Relaxed structures from a DFT study of interstitial Li at the Si core of the basal 90° Shockley partial in SiC (P63mc)

They can include metastable forms and reference structures, such as a clean host or a free molecule. Learned potentials proposed many of the starting structures, and made any amorphous part.

The defect in the dipole's cell (C448LiSi448, net moment 1 μB), relaxed in r2SCAN:
897
Lattice="19.5527 -20.1928 -1.5565 17.7566 20.1928 1.5522 0 0 12.3107" pbc="T T T"
Si 8.974 -2.386 -0.185
C 8.89 -5.503 -0.063
C 17.581 -17.964 -0.015
Si 19.373 -17.339 -0.008
C 19.457 -15.447 -0.011
Si 15.943 -14.792 -0.011
Si 21.244 -14.824 -0.012
C 15.973 -12.903 -0.012
C 21.286 -12.92 -0.013
Si 14.208 -12.274 -0.012
Si 19.514 -12.288 -0.012
Si 24.853 -12.311 -0.02
C 14.205 -10.4 -0.013
C 19.521 -10.395 -0.011
C 24.865 -10.398 -0.014
Si 12.43 -9.789 -0.014
Si 17.743 -9.765 -0.011
Si 23.083 -9.758 -0.012
Si 28.433 -9.764 -0.016
C 12.411 -7.915 -0.019
C 17.72 -7.872 -0.011
C 23.074 -7.846 -0.01
C 28.443 -7.832 -0.009
Si 8.883 -7.352 -0.035
Si 14.171 -7.282 -0.012
Si 19.488 -7.241 -0.009
Si 24.855 -7.204 -0.009
Si 30.237 -7.212 -0.016
C 14.129 -5.405 -0.009
C 19.434 -5.35 -0.008
C 24.824 -5.291 -0.003
C 30.266 -5.289 -0.018
Si 10.644 -4.887 -0.019
Si 5.41 -4.811 -0.021
Si 15.873 -4.748 -0.007
Si 21.198 -4.707 -0.009
Si 32.099 -4.711 -0.01
Si 26.611 -4.636 0.031
C 10.652 -3.056 -0.009
C 5.492 -2.926 -0.019
C 15.772 -2.857 0.001
C 21.082 -2.811 -0.01
C 32.211 -2.806 -0.014
Si 13.987 -2.254 0.003
Si 3.792 -2.236 0.01
Si 19.261 -2.197 -0.005
Si 30.463 -2.176 -0.009
Si 24.622 -2.117 0.017
C 13.783 -0.366 0.027
C 19.052 -0.312 -0.002
C 36.016 -0.304 -0.007
C 26.545 -2.701 0.089
C 4.056 -0.345 0.071
Si 5.933 0.245 0.123
Si 11.989 0.229 0.071
Si 27.076 0.608 0.416
Si 9.404 0.205 1.201
C 8.072 -3.028 1.363
Si 25.027 0.545 1.425
C 8.967 2.096 1.413
C 20.234 -17.979 1.532
C 22.121 -15.465 1.529
C 16.808 -15.431 1.526
Si 23.92 -14.851 1.522
Si 18.586 -14.809 1.526
C 13.327 -12.881 1.528
C 18.626 -12.911 1.527
C 23.955 -12.938 1.521
Si 16.859 -12.281 1.527
Si 22.18 -12.296 1.525
C 11.549 -10.409 1.526
C 16.86 -10.397 1.527
C 22.191 -10.394 1.527
C 27.54 -10.409 1.522
Si 9.773 -9.806 1.524
Si 15.085 -9.776 1.527
Si 20.408 -9.762 1.528
Si 25.76 -9.757 1.525
C 9.765 -7.942 1.511
C 15.063 -7.892 1.525
C 20.39 -7.861 1.529
C 25.762 -7.833 1.529
Si 11.529 -7.324 1.526
Si 16.823 -7.256 1.529
Si 22.165 -7.227 1.529
Si 27.549 -7.194 1.535
C 6.257 -5.456 1.516
C 11.508 -5.463 1.529
C 16.771 -5.37 1.531
C 22.116 -5.331 1.531
C 27.557 -5.27 1.546
Si 8.03 -4.876 1.457
Si 13.241 -4.786 1.529
Si 18.524 -4.726 1.532
Si 23.888 -4.679 1.535
Si 29.386 -4.666 1.537
C 2.891 -2.871 1.542
C 13.167 -2.896 1.541
C 18.41 -2.832 1.535
C 23.767 -2.783 1.539
C 29.461 -2.762 1.534
Si 6.373 -2.357 1.526
Si 11.395 -2.31 1.526
Si 16.607 -2.216 1.541
Si 21.93 -2.174 1.535
Si 33.141 -2.175 1.539
C 21.687 -0.291 1.532
C 33.37 -0.285 1.501
Si 19.887 0.33 1.541
Si 35.17 0.339 1.523
Si 29.953 0.419 1.539
C 19.72 2.222 1.542
Si 5.181 2.797 1.543
Si 10.751 2.757 1.515
Si 16.151 2.822 1.546
Si 21.463 2.868 1.541
Si 31.864 2.9 1.539
C 5.25 4.698 1.536
C 10.688 4.66 1.53
C 16.067 4.712 1.542
C 21.394 4.751 1.546
C 31.924 4.783 1.542
Si 7.056 5.307 1.509
Si 12.468 5.315 1.539
Si 17.836 5.355 1.543
Si 28.426 5.462 1.547
C 7.079 7.23 1.526
C 12.444 7.226 1.541
C 17.798 7.25 1.543
C 23.118 7.285 1.548
C 28.427 7.325 1.543
Si 10.655 7.852 1.538
Si 16.013 7.869 1.543
Si 21.341 7.889 1.545
Si 26.651 7.918 1.549
C 10.658 9.771 1.542
C 16.008 9.764 1.544
C 21.329 9.766 1.543
C 26.644 9.778 1.539
Si 14.23 10.399 1.544
Si 19.558 10.396 1.544
Si 24.868 10.385 1.54
C 14.253 12.306 1.547
C 19.572 12.287 1.545
C 24.866 12.251 1.535
Si 16.043 12.927 1.547
Si 21.348 12.899 1.542
C 16.099 14.822 1.549
C 21.39 14.781 1.543
Si 17.896 15.449 1.549
Si 27.643 -2.112 1.617
C 11.154 -0.421 1.592
C 1.346 -0.316 1.55
C 16.389 -0.331 1.558
Si 3.154 0.305 1.568
Si 14.568 0.285 1.583
C 3.355 2.195 1.55
C 14.38 2.178 1.55
C 30.085 2.295 1.553
C 24.896 2.398 1.556
Si 26.649 3.015 1.611
C 26.66 4.86 1.576
Si 23.144 5.408 1.552
C 18.01 17.345 1.555
Si 16.265 17.995 1.552
C 28.151 -0.235 1.69
C 6.746 -0.522 1.758
C 8.278 -0.527 2.472
Si 8.808 -2.357 2.905
Si 8.883 -7.339 3.045
C 8.878 -5.479 3.02
Si 10.618 -4.831 3.049
Si 24.672 -2.12 3.046
C 30.825 -0.252 3.014
C 24.394 -0.238 3.012
Si 32.571 0.365 3.05
Si 7.941 2.719 2.972
C 7.955 4.642 3.026
C 17.576 -17.963 3.064
Si 19.367 -17.34 3.067
C 19.454 -15.447 3.067
Si 15.951 -14.783 3.066
Si 21.242 -14.822 3.066
C 15.979 -12.897 3.067
C 21.284 -12.919 3.064
Si 14.21 -12.277 3.068
Si 19.513 -12.288 3.066
Si 24.855 -12.313 3.058
C 14.207 -10.404 3.066
C 19.52 -10.395 3.067
C 24.867 -10.399 3.064
Si 12.433 -9.794 3.064
Si 17.742 -9.766 3.067
Si 23.084 -9.758 3.066
Si 28.433 -9.763 3.064
C 12.418 -7.926 3.059
C 17.719 -7.873 3.067
C 23.076 -7.845 3.067
C 28.443 -7.833 3.073
Si 14.173 -7.283 3.063
Si 19.487 -7.242 3.068
Si 24.857 -7.202 3.068
Si 30.236 -7.211 3.076
C 14.132 -5.406 3.064
C 19.433 -5.352 3.071
C 24.83 -5.29 3.069
C 30.265 -5.293 3.085
Si 5.41 -4.817 3.065
Si 15.872 -4.746 3.07
Si 21.196 -4.708 3.07
Si 32.092 -4.702 3.075
Si 26.619 -4.629 3.077
C 5.497 -2.94 3.073
C 10.575 -2.936 3.056
C 15.769 -2.853 3.078
C 21.076 -2.815 3.072
C 32.187 -2.805 3.077
C 26.567 -2.691 3.08
Si 3.787 -2.247 3.081
Si 13.978 -2.247 3.085
Si 19.259 -2.199 3.075
Si 30.419 -2.114 3.077
C 13.698 -0.366 3.14
C 3.974 -0.35 3.11
C 19.042 -0.314 3.074
C 36.004 -0.301 3.075
Si 5.766 0.242 3.145
Si 0.508 0.324 3.094
Si 17.243 0.312 3.086
Si 22.539 0.363 3.056
C 6.069 2.132 3.067
C 11.661 2.12 3.086
C 17.067 2.205 3.082
C 22.347 2.249 3.084
C 32.71 2.256 3.073
C 27.52 2.376 3.142
Si 2.488 2.831 3.091
Si 13.451 2.782 3.09
Si 18.821 2.844 3.08
Si 24.061 2.938 3.108
Si 34.489 2.874 3.076
Si 29.274 2.999 3.09
C 13.376 4.681 3.08
C 18.739 4.731 3.081
C 24.027 4.807 3.103
C 29.3 4.851 3.081
Si 9.758 5.278 3.065
Si 15.156 5.335 3.082
Si 20.499 5.375 3.083
Si 31.073 5.438 3.082
Si 25.78 5.451 3.111
C 9.759 7.208 3.075
C 15.122 7.238 3.082
C 20.463 7.263 3.083
C 25.769 7.315 3.093
Si 7.978 7.861 3.069
Si 13.333 7.859 3.082
Si 18.683 7.878 3.082
Si 23.993 7.906 3.087
Si 29.312 7.921 3.082
C 13.333 9.766 3.083
C 18.672 9.765 3.082
C 23.983 9.772 3.08
Si 11.554 10.416 3.082
Si 16.899 10.398 3.083
Si 22.211 10.392 3.081
C 11.571 12.341 3.086
C 16.92 12.296 3.085
C 22.217 12.271 3.08
Si 13.37 12.944 3.086
Si 18.701 12.918 3.085
Si 23.991 12.869 3.074
C 13.418 14.844 3.089
C 18.755 14.807 3.087
Si 20.541 15.428 3.085
Si 15.23 15.463 3.089
C 15.341 17.362 3.091
Si 18.915 17.981 3.095
Si 11.819 0.22 3.187
Si 27.883 0.567 3.433
Si 8.339 0.214 4.294
C 8.058 -3.006 4.496
Si 29.969 0.54 4.468
C 8.796 2.082 4.503
C 20.231 -17.976 4.606
Si 22.038 -17.357 4.611
C 22.12 -15.463 4.603
C 16.806 -15.433 4.605
Si 23.919 -14.85 4.596
Si 18.586 -14.808 4.607
C 13.324 -12.889 4.607
C 18.625 -12.911 4.606
C 23.955 -12.938 4.597
Si 16.859 -12.28 4.606
Si 22.179 -12.296 4.602
C 11.55 -10.41 4.603
C 16.86 -10.396 4.606
C 22.191 -10.394 4.604
C 27.539 -10.41 4.599
Si 9.774 -9.807 4.599
Si 15.085 -9.774 4.604
Si 20.409 -9.761 4.605
Si 25.76 -9.756 4.603
C 9.766 -7.944 4.584
C 15.062 -7.89 4.604
C 20.392 -7.859 4.606
C 25.761 -7.831 4.607
Si 11.528 -7.322 4.589
Si 16.823 -7.256 4.606
Si 22.168 -7.224 4.607
Si 27.545 -7.183 4.612
C 6.258 -5.462 4.597
C 11.507 -5.458 4.582
C 16.77 -5.37 4.609
C 22.124 -5.325 4.608
C 27.536 -5.248 4.624
Si 8.021 -4.867 4.556
Si 13.247 -4.798 4.603
Si 18.523 -4.726 4.61
Si 23.9 -4.67 4.607
Si 29.341 -4.611 4.61
C 2.894 -2.866 4.622
C 13.181 -2.918 4.613
C 18.408 -2.833 4.613
C 23.806 -2.767 4.599
C 29.339 -2.635 4.605
Si 11.414 -2.364 4.626
Si 6.377 -2.298 4.609
Si 16.608 -2.217 4.617
Si 21.944 -2.173 4.604
Si 33.133 -2.173 4.61
C 1.363 -0.317 4.641
C 16.403 -0.331 4.624
C 21.686 -0.293 4.584
C 33.362 -0.282 4.605
Si 14.593 0.287 4.641
Si 19.885 0.329 4.604
Si 35.164 0.341 4.618
Si 25.113 0.392 4.604
C 3.369 2.19 4.634
C 14.396 2.18 4.623
C 19.716 2.221 4.618
C 24.953 2.287 4.633
C 30.139 2.389 4.615
Si 10.681 2.684 4.598
Si 5.202 2.783 4.628
Si 16.158 2.825 4.621
Si 21.456 2.867 4.62
Si 31.892 2.939 4.617
C 10.654 4.619 4.61
C 5.257 4.688 4.615
C 16.071 4.714 4.62
C 21.391 4.752 4.623
C 26.663 4.834 4.648
C 31.94 4.809 4.618
Si 7.063 5.293 4.588
Si 12.451 5.295 4.616
Si 17.839 5.357 4.62
Si 23.138 5.42 4.63
Si 28.427 5.45 4.631
C 7.081 7.222 4.604
C 12.436 7.215 4.618
C 17.799 7.251 4.621
C 23.114 7.292 4.626
C 28.427 7.317 4.623
Si 10.653 7.853 4.615
Si 16.014 7.869 4.62
Si 21.339 7.892 4.623
Si 26.652 7.917 4.627
C 10.658 9.772 4.619
C 16.008 9.764 4.621
C 21.327 9.768 4.621
C 26.644 9.776 4.617
Si 14.231 10.402 4.622
Si 19.557 10.397 4.622
Si 24.869 10.386 4.618
C 14.253 12.309 4.625
C 19.572 12.286 4.623
C 24.867 12.256 4.612
Si 16.043 12.929 4.624
Si 21.347 12.898 4.621
C 16.099 14.823 4.627
C 21.39 14.779 4.622
Si 17.896 15.451 4.627
C 18.009 17.349 4.634
Si 16.262 17.997 4.633
Si 27.383 -2.064 4.672
C 6.594 -0.402 4.688
Si 3.181 0.3 4.666
Si 26.666 2.974 4.674
C 11.024 -0.534 4.836
C 26.894 -0.231 4.788
C 9.482 -0.554 5.513
Si 8.974 -2.386 5.97
C 17.581 -17.964 6.139
Si 19.373 -17.339 6.146
C 19.457 -15.447 6.144
Si 15.942 -14.793 6.145
Si 21.244 -14.824 6.143
C 15.973 -12.903 6.144
C 21.286 -12.92 6.142
Si 14.208 -12.274 6.143
Si 19.514 -12.288 6.143
Si 24.854 -12.311 6.136
C 14.205 -10.4 6.142
C 19.521 -10.395 6.144
C 24.866 -10.398 6.141
Si 12.43 -9.789 6.141
Si 17.743 -9.765 6.144
Si 23.083 -9.757 6.143
Si 28.433 -9.764 6.139
C 12.411 -7.916 6.136
C 17.72 -7.872 6.144
C 23.076 -7.845 6.145
C 28.443 -7.834 6.146
Si 8.883 -7.352 6.12
Si 14.171 -7.282 6.143
Si 19.488 -7.241 6.146
Si 24.857 -7.2 6.146
Si 30.235 -7.208 6.139
C 8.89 -5.503 6.092
C 14.129 -5.405 6.146
C 19.434 -5.351 6.147
C 30.261 -5.29 6.137
Si 10.644 -4.887 6.136
Si 5.41 -4.811 6.134
Si 15.873 -4.748 6.149
Si 21.198 -4.707 6.146
Si 32.083 -4.69 6.145
C 10.653 -3.056 6.146
C 5.492 -2.926 6.137
C 21.081 -2.811 6.144
C 32.164 -2.783 6.14
Si 19.261 -2.197 6.15
Si 30.377 -2.106 6.127
C 24.231 -0.261 6.105
C 36.016 -0.304 6.147
C 30.64 -0.216 6.074
Si 22.486 0.352 6.131
Si 32.502 0.376 6.124
C 11.688 2.121 6.142
Si 7.952 2.722 6.09
C 7.958 4.645 6.125
Si 9.758 5.282 6.144
Si 7.978 7.861 6.146
C 24.828 -5.286 6.151
Si 26.617 -4.622 6.182
C 15.772 -2.857 6.156
C 26.563 -2.686 6.239
Si 13.987 -2.254 6.158
Si 3.792 -2.236 6.166
Si 24.639 -2.115 6.166
C 13.783 -0.366 6.183
C 4.056 -0.345 6.226
C 19.051 -0.312 6.154
Si 11.989 0.229 6.226
Si 0.503 0.325 6.165
Si 17.237 0.311 6.167
C 6.1 2.141 6.183
C 17.065 2.204 6.163
C 22.342 2.247 6.153
C 32.699 2.257 6.152
C 27.515 2.354 6.226
Si 13.463 2.794 6.153
Si 18.821 2.842 6.16
Si 24.062 2.935 6.156
Si 34.482 2.868 6.155
Si 29.272 2.953 6.172
C 13.381 4.688 6.156
C 18.739 4.729 6.16
C 24.027 4.803 6.16
C 29.293 4.822 6.167
Si 15.159 5.338 6.157
Si 20.498 5.374 6.162
Si 25.784 5.443 6.181
Si 31.065 5.424 6.159
C 9.759 7.21 6.152
C 15.123 7.24 6.158
C 20.462 7.262 6.162
C 25.77 7.31 6.168
Si 13.334 7.858 6.156
Si 18.682 7.878 6.161
Si 23.994 7.904 6.164
Si 29.313 7.921 6.159
C 13.334 9.764 6.159
C 18.672 9.765 6.161
C 23.984 9.771 6.158
Si 11.556 10.412 6.159
Si 16.899 10.398 6.161
Si 22.212 10.391 6.159
C 11.576 12.33 6.164
C 16.92 12.296 6.163
C 22.217 12.27 6.158
Si 13.371 12.946 6.165
Si 18.701 12.918 6.162
Si 23.992 12.866 6.153
C 13.419 14.846 6.169
C 18.756 14.808 6.165
Si 20.542 15.43 6.164
Si 15.228 15.466 6.167
C 15.338 17.364 6.17
Si 18.918 17.981 6.175
Si 5.933 0.245 6.278
Si 27.17 0.539 6.524
Si 9.404 0.205 7.357
C 8.072 -3.027 7.518
Si 8.03 -4.876 7.612
C 33.372 -0.283 7.649
Si 25.079 0.533 7.558
C 8.967 2.096 7.568
C 20.234 -17.979 7.687
C 22.121 -15.465 7.684
C 16.809 -15.429 7.682
Si 23.92 -14.851 7.677
Si 18.587 -14.808 7.681
C 13.327 -12.88 7.683
C 18.626 -12.911 7.682
C 23.955 -12.938 7.677
Si 16.86 -12.28 7.682
Si 22.18 -12.296 7.68
C 11.549 -10.409 7.681
C 16.861 -10.396 7.682
C 22.191 -10.394 7.682
C 27.54 -10.409 7.677
Si 9.773 -9.806 7.679
Si 15.085 -9.776 7.682
Si 20.408 -9.762 7.683
Si 25.76 -9.757 7.68
C 9.765 -7.942 7.666
C 15.062 -7.892 7.681
C 20.39 -7.861 7.684
C 25.762 -7.833 7.684
Si 11.53 -7.324 7.681
Si 16.823 -7.256 7.684
Si 22.165 -7.227 7.684
Si 27.549 -7.193 7.687
C 6.257 -5.456 7.671
C 11.508 -5.463 7.684
C 16.771 -5.371 7.687
C 22.116 -5.332 7.686
C 27.556 -5.271 7.698
Si 13.241 -4.786 7.684
Si 18.524 -4.726 7.687
Si 23.887 -4.679 7.686
Si 29.384 -4.658 7.688
C 2.891 -2.871 7.696
C 13.167 -2.896 7.697
C 18.41 -2.833 7.69
C 23.766 -2.783 7.685
C 29.452 -2.759 7.692
Si 6.373 -2.357 7.681
Si 11.395 -2.31 7.681
Si 16.607 -2.216 7.697
Si 21.93 -2.175 7.686
Si 33.124 -2.172 7.681
Si 27.659 -2.091 7.75
C 11.154 -0.421 7.747
C 1.347 -0.316 7.705
C 16.389 -0.331 7.714
C 21.69 -0.292 7.687
Si 3.154 0.305 7.723
Si 14.567 0.285 7.738
Si 19.889 0.329 7.696
Si 35.17 0.339 7.674
Si 29.93 0.406 7.671
C 3.355 2.195 7.705
C 14.38 2.178 7.705
C 19.722 2.221 7.698
C 30.084 2.294 7.709
C 24.91 2.384 7.707
Si 5.181 2.797 7.698
Si 10.751 2.757 7.671
Si 16.151 2.822 7.701
Si 21.465 2.867 7.695
Si 31.86 2.898 7.692
C 5.25 4.698 7.691
C 10.687 4.66 7.686
C 16.066 4.712 7.698
C 21.395 4.75 7.701
C 26.666 4.845 7.729
C 31.923 4.782 7.698
Si 7.056 5.307 7.664
Si 12.468 5.315 7.694
Si 17.836 5.355 7.698
Si 23.146 5.405 7.707
Si 28.426 5.46 7.701
C 7.079 7.23 7.682
C 12.444 7.226 7.696
C 17.797 7.251 7.699
C 23.118 7.284 7.703
C 28.427 7.324 7.698
Si 10.655 7.852 7.693
Si 16.012 7.869 7.699
Si 21.341 7.888 7.7
Si 26.652 7.917 7.703
C 10.658 9.772 7.697
C 16.007 9.764 7.699
C 21.329 9.765 7.698
C 26.644 9.778 7.694
Si 14.23 10.401 7.699
Si 19.558 10.396 7.699
Si 24.868 10.384 7.695
C 14.252 12.308 7.702
C 19.573 12.286 7.7
C 24.866 12.251 7.69
Si 16.042 12.928 7.702
Si 21.348 12.899 7.698
C 16.098 14.823 7.705
C 21.391 14.781 7.699
Si 17.895 15.449 7.705
C 18.008 17.345 7.71
Si 16.261 17.996 7.707
Si 26.662 2.991 7.758
C 6.746 -0.522 7.914
C 28.158 -0.24 7.898
C 8.278 -0.527 8.627
Si 8.808 -2.357 9.061
C 30.84 -0.247 9.146
Si 7.941 2.719 9.127
C 17.578 -17.963 9.219
Si 19.369 -17.34 9.222
C 19.455 -15.446 9.222
Si 15.954 -14.779 9.221
Si 21.243 -14.822 9.222
C 15.98 -12.895 9.222
C 21.285 -12.919 9.219
Si 14.211 -12.276 9.223
Si 19.513 -12.287 9.221
Si 24.855 -12.313 9.213
C 14.207 -10.403 9.222
C 19.521 -10.395 9.222
C 24.867 -10.399 9.219
Si 12.433 -9.794 9.219
Si 17.742 -9.766 9.222
Si 23.083 -9.758 9.221
Si 28.433 -9.763 9.219
C 12.418 -7.926 9.215
C 17.719 -7.873 9.223
C 23.074 -7.847 9.223
C 28.443 -7.832 9.228
Si 8.883 -7.339 9.201
Si 14.173 -7.283 9.218
Si 19.487 -7.242 9.223
Si 24.855 -7.205 9.223
Si 30.235 -7.208 9.231
C 8.879 -5.479 9.175
C 14.132 -5.406 9.219
C 19.433 -5.352 9.226
C 24.826 -5.294 9.223
C 30.262 -5.286 9.242
Si 5.41 -4.817 9.22
Si 10.618 -4.831 9.205
Si 15.872 -4.746 9.226
Si 21.196 -4.709 9.224
Si 32.09 -4.699 9.23
Si 26.613 -4.639 9.221
C 5.497 -2.94 9.228
C 10.575 -2.936 9.211
C 15.769 -2.853 9.233
C 21.076 -2.816 9.225
C 32.185 -2.802 9.236
C 26.545 -2.705 9.202
Si 3.787 -2.247 9.236
Si 13.978 -2.247 9.241
Si 19.259 -2.199 9.229
Si 24.659 -2.121 9.191
Si 30.417 -2.107 9.223
C 19.042 -0.315 9.228
C 36.004 -0.301 9.228
C 24.411 -0.238 9.159
Si 0.508 0.324 9.248
Si 17.243 0.312 9.241
Si 22.548 0.363 9.206
Si 32.583 0.367 9.194
C 6.069 2.132 9.222
C 11.661 2.12 9.241
C 17.067 2.205 9.237
C 22.351 2.248 9.237
C 32.714 2.259 9.228
Si 2.488 2.831 9.246
Si 13.451 2.782 9.245
Si 18.821 2.844 9.234
Si 34.492 2.876 9.23
Si 29.276 3.004 9.239
C 7.955 4.642 9.181
C 13.376 4.681 9.236
C 18.739 4.731 9.236
C 29.3 4.854 9.237
Si 9.758 5.278 9.22
Si 15.156 5.335 9.238
Si 20.499 5.375 9.238
Si 31.074 5.44 9.236
C 9.758 7.208 9.23
C 15.122 7.238 9.237
C 20.462 7.263 9.238
C 25.77 7.313 9.246
Si 7.978 7.861 9.225
Si 13.333 7.859 9.237
Si 18.683 7.878 9.237
Si 23.994 7.905 9.241
Si 29.312 7.921 9.237
C 13.332 9.766 9.238
C 18.672 9.765 9.237
C 23.983 9.771 9.235
Si 11.553 10.417 9.237
Si 16.899 10.398 9.238
Si 22.212 10.391 9.236
C 11.569 12.343 9.241
C 16.92 12.296 9.24
C 22.217 12.271 9.236
Si 13.368 12.949 9.24
Si 18.701 12.918 9.24
Si 23.991 12.869 9.229
C 18.756 14.807 9.242
C 13.413 14.85 9.241
Si 20.541 15.428 9.24
Si 15.226 15.466 9.242
C 15.332 17.364 9.244
Si 18.915 17.981 9.249
C 13.697 -0.366 9.295
C 3.974 -0.349 9.265
Si 5.766 0.242 9.301
Si 11.819 0.22 9.342
C 27.526 2.374 9.311
Si 24.067 2.932 9.255
C 24.03 4.802 9.256
Si 25.782 5.447 9.26
Si 27.885 0.565 9.601
Si 8.339 0.214 10.449
Si 30.037 0.582 10.579
C 9.766 -7.944 10.739
Si 11.528 -7.322 10.745
C 11.507 -5.458 10.737
Si 8.021 -4.867 10.711
C 8.058 -3.006 10.651
C 21.688 -0.293 10.735
C 8.796 2.081 10.658
Si 7.063 5.293 10.743
C 20.232 -17.976 10.762
Si 22.039 -17.357 10.766
C 22.12 -15.463 10.758
C 16.807 -15.433 10.761
Si 23.919 -14.85 10.752
Si 18.587 -14.808 10.762
C 13.324 -12.888 10.762
C 18.626 -12.911 10.761
C 23.955 -12.938 10.752
Si 16.86 -12.279 10.762
Si 22.179 -12.296 10.758
C 11.55 -10.409 10.758
C 16.86 -10.395 10.762
C 22.191 -10.394 10.76
C 27.539 -10.41 10.755
Si 9.774 -9.807 10.754
Si 15.085 -9.774 10.76
Si 20.409 -9.761 10.761
Si 25.76 -9.756 10.758
C 15.062 -7.89 10.759
C 20.392 -7.86 10.762
C 25.76 -7.831 10.762
Si 16.823 -7.256 10.761
Si 22.167 -7.225 10.762
Si 27.545 -7.185 10.766
C 6.258 -5.462 10.753
C 16.77 -5.37 10.764
C 22.122 -5.326 10.763
C 27.533 -5.245 10.778
Si 13.247 -4.798 10.759
Si 18.524 -4.726 10.765
Si 23.898 -4.673 10.761
Si 29.339 -4.614 10.768
C 2.894 -2.866 10.776
C 13.181 -2.918 10.768
C 18.409 -2.833 10.768
C 23.803 -2.767 10.753
C 29.342 -2.62 10.777
Si 11.414 -2.364 10.781
Si 6.377 -2.298 10.764
Si 16.608 -2.217 10.772
Si 21.941 -2.173 10.758
Si 33.148 -2.173 10.754
Si 27.287 -2.122 10.789
C 6.594 -0.402 10.843
C 1.362 -0.317 10.796
C 16.403 -0.331 10.779
C 33.366 -0.282 10.758
Si 3.181 0.3 10.821
Si 14.593 0.287 10.796
Si 19.886 0.329 10.757
Si 35.169 0.342 10.772
Si 25.109 0.393 10.759
C 3.368 2.19 10.789
C 14.396 2.18 10.778
C 19.716 2.221 10.772
C 24.953 2.287 10.79
C 30.148 2.409 10.771
Si 10.681 2.684 10.754
Si 5.202 2.783 10.784
Si 16.159 2.825 10.776
Si 21.457 2.867 10.772
Si 31.905 2.95 10.772
Si 26.661 2.986 10.827
C 10.654 4.619 10.765
C 5.257 4.688 10.77
C 16.071 4.714 10.775
C 21.391 4.752 10.776
C 26.661 4.841 10.803
C 31.944 4.815 10.774
Si 12.451 5.295 10.772
Si 17.839 5.357 10.775
Si 23.138 5.419 10.781
Si 28.426 5.452 10.786
C 7.081 7.222 10.76
C 12.436 7.215 10.773
C 17.799 7.252 10.776
C 23.114 7.292 10.779
C 28.427 7.319 10.778
Si 10.652 7.853 10.77
Si 16.014 7.869 10.776
Si 21.339 7.891 10.777
Si 26.652 7.917 10.781
C 10.658 9.772 10.774
C 16.008 9.764 10.776
C 21.327 9.768 10.776
C 26.644 9.776 10.771
Si 14.231 10.402 10.776
Si 19.557 10.397 10.777
Si 24.869 10.386 10.772
C 14.253 12.309 10.777
C 19.572 12.286 10.778
C 24.867 12.256 10.767
Si 16.043 12.929 10.778
Si 21.347 12.898 10.776
C 16.099 14.823 10.78
C 21.39 14.779 10.777
Si 17.896 15.451 10.781
C 18.009 17.349 10.786
Si 16.261 17.997 10.782
C 11.024 -0.534 10.991
C 26.898 -0.239 10.972
C 9.482 -0.554 11.668
Li 28.723 -0.756 11.941
C 30.661 -0.227 12.231
Si 7.952 2.722 12.245
C 24.224 -0.261 12.262
Si 0.503 0.326 12.321
Si 17.237 0.311 12.321
Si 22.477 0.353 12.284
Si 32.519 0.376 12.281
C 6.1 2.141 12.339
C 11.688 2.121 12.297
C 17.065 2.204 12.318
C 22.339 2.248 12.308
C 32.702 2.257 12.308
Si 13.463 2.794 12.308
Si 18.821 2.842 12.314
Si 24.055 2.941 12.31
Si 34.486 2.868 12.311
Si 29.269 2.956 12.331
C 7.958 4.645 12.281
C 13.381 4.688 12.311
C 18.739 4.729 12.315
C 24.026 4.807 12.314
C 29.292 4.824 12.323
Si 9.758 5.282 12.3
Si 15.159 5.338 12.312
Si 20.499 5.374 12.316
Si 31.066 5.425 12.315
Si 25.781 5.45 12.335
C 9.759 7.21 12.307
C 15.124 7.24 12.314
C 20.463 7.262 12.316
C 25.769 7.314 12.322
Si 7.978 7.861 12.302
Si 13.334 7.858 12.311
Si 18.683 7.878 12.316
Si 23.993 7.906 12.318
Si 29.312 7.922 12.315
C 13.334 9.764 12.313
C 18.672 9.765 12.316
C 23.983 9.772 12.313
Si 11.556 10.411 12.314
Si 16.899 10.398 12.316
Si 22.211 10.391 12.314
C 11.576 12.331 12.318
C 16.92 12.297 12.317
C 22.217 12.27 12.313
Si 13.373 12.942 12.318
Si 18.701 12.918 12.317
Si 23.991 12.866 12.308
C 13.423 14.842 12.32
C 18.756 14.808 12.319
Si 20.542 15.431 12.318
Si 15.232 15.464 12.32
C 15.345 17.362 12.322
Si 18.917 17.982 12.329
C 27.501 2.379 12.385
